Simulation summary

## reactant complex of the gas-phase protolysis MoO2(acac)2 + HCl → MoO2(acac)Cl + Hacac, singlet; Hacac: acetylacetone (enol), acac: acetylacetonate
ωB97X-D3(BJ) results
entropy at 298 K and 1 bar relative to the separated reactants: -129.8 J/(mol K)
total Hirshfeld charge on the first reactant's atoms: 0.06 e